A nanosheet of HfS2 was studied in PBE, where its conduction band minimum below the vacuum level equals 5.83 eV.
SnSi3SSe7 (space group P1) was studied in PBE, where its CBM effective mass equals 1.39 m₀.
Within RPBE, a (001)-oriented surface of cotunnite-type SrH2 (7.2 Å thin film) is found to have a conduction band minimum below the vacuum level of 1.33 eV.
A (001)-oriented surface of SnBa (space group Cmcm) (14.2 Å thin film) was studied in PBE, where its computed energy gap equals 0.00 eV.